DFT results

orthorhombic Sr₂SiO₄(0 1 3) by r²SCAN+rVV10 => surface energy 1.17 J m-2
V₂Rh₅Ge(0 1 0) in Pbam by r2SCAN => surface energy 2.13 J m-2